DFT results

Crystal	Symmetry	Case	Method	Result
NiSiV	No. 216	-	MACE-MPA-0 (machine-learned potential)	bulk modulus K 168 GPa
ZnZrF6	Fm-3m	neutral F interstitial, 32-atom cell	HSE	calculated largest Eg near the Fermi energy 5.942 eV; calculated electronic gap between occupied and empty levels 2.407 eV; total spin magnetic moment of the cell 1 μ_B; largest single-site spin moment (m_max) 0.589 μ_B